{"formula": "distrontium cuprate", "sg": "Immm, orthorhombic", "case": "boron incorporated on the copper sublattice, sublattice concentration 1/5", "xc": "r2SCAN", "⟨d⟩ from the doped site to its 4 NNs [Å]": 1.775, "change in cell volume per atom [%]": 1.222}
{"formula": "SrCu2O3", "sg": "Cmmm, #65", "case": "Co at the Cu position (CoCu), dopant: Co, 8.33%", "xc": "r2SCAN", "remark": "doubtful: the cells may be in different spin or electronic states, so their differences needn't come from the stated change", "⟨d⟩ from the doped site to its 4 NNs [Å]": 1.860}
{"formula": "KMnCl3", "sg": "P-1", "case": "Cr substituting for Mn, 1 in 6", "xc": "r2SCAN", "⟨d⟩ from the doped site to its 4 NNs [Å]": 2.354, "change in cell volume per atom [%]": 7.521}
{"formula": "Cd2Hg2S3Te", "sg": "Pm, #6", "case": "Ga at the Hg position (GaHg) (next to 3 S and 1 Te), site fraction 1/8", "xc": "r2SCAN", "remark": "doubtful: two programs disagree under PBEsol", "⟨d⟩ from the doped site to its 4 NNs [Å]": 2.413}
{"formula": "Y2BiO2", "sg": "I4/mmm, #139", "case": "Se at the O position (SeO), site fraction 1/10", "xc": "PBEsol", "⟨d⟩ from the doped site to its 4 NNs [Å]": 2.773, "change in cell volume per atom [%]": 5.347}
{"formula": "K3NaFe2O8", "sg": "P-3m1, #164", "case": "Co at the Fe position (CoFe), site fraction 1/6", "xc": "r2SCAN", "remark": "doubtful: the run may have ended in a false, metastable or unconverged electronic or spin state", "⟨d⟩ from the doped site to its 4 NNs [Å]": 1.667}
{"formula": "diamond-cubic Ge", "sg": "Fd-3m", "case": "Li substituting for Ge, 6.25% Li", "xc": "r2SCAN", "⟨d⟩ from the doped site to its 4 NNs [Å]": 2.756, "change in cell volume per atom [%]": -0.417}
{"formula": "BaZn3P3", "sg": "Pm-3n", "case": "In substituting for Zn, 1 in 12", "xc": "r2SCAN", "⟨d⟩ from the doped site to its 4 NNs [Å]": 2.525, "change in cell volume per atom [%]": 2.917}
{"formula": "8H-zinc(II) sulfide", "case": "C at the Zn position (CZn) (site 2 of 4), site fraction 1/24", "xc": "r2SCAN", "remark": "doubtful: a label or description may not fit the structure that was computed", "⟨d⟩ from the doped site to its 4 NNs [Å]": 2.043}
{"formula": "copper indium ditelluride", "sg": "I-42d, #122", "case": "Sb at the Te position (SbTe), site fraction 1/16", "xc": "r2SCAN", "⟨d⟩ from the doped site to its 4 NNs [Å]": 2.651, "change in cell volume per atom [%]": -0.298}
{"formula": "Cu2NiZnTe4", "sg": "I-42m, #121", "case": "Cr at the Cu position (CrCu), site fraction 1/8", "xc": "r2SCAN", "remark": "doubtful", "⟨d⟩ from the doped site to its 4 NNs [Å]": 2.643}
{"formula": "lithia", "sg": "Fm-3m, #225", "case": "Sn at the Li position (SnLi), site fraction 1/16", "xc": "HSE06", "⟨d⟩ from the doped site to its 4 NNs [Å]": 2.352, "change in cell volume per atom [%]": 18.11}
{"formula": "YbAg2Si2", "sg": "I4/mmm, #139", "case": "Pb at the Ag position (PbAg), site fraction 1/10", "xc": "r2SCAN", "⟨d⟩ from the doped site to its 4 NNs [Å]": 2.760, "change in cell volume per atom [%]": 3.051}
{"formula": "LaCoAs2", "sg": "C2/m, #12", "case": "Cu at the Co position (CuCo), site fraction 1/8", "xc": "r2SCAN", "⟨d⟩ from the doped site to its 4 NNs [Å]": 2.455}
{"formula": "Mg2Cd2SeTe3", "sg": "R3m, #160", "case": "vanadium at the Cd position (next to 4 Te), site fraction 1/8", "xc": "r2SCAN", "remark": "doubtful: the run may have ended in a false, metastable or unconverged electronic or spin state", "⟨d⟩ from the doped site to its 4 NNs [Å]": 2.718}
{"formula": "Y6TaO12", "sg": "R-3, #148", "case": "S at the O position (SO) (next to 4 Y), dopant: S, 8.33%", "xc": "r2SCAN", "remark": "doubtful: a label or description may not fit the structure that was computed", "⟨d⟩ from the doped site to its 4 NNs [Å]": 2.578}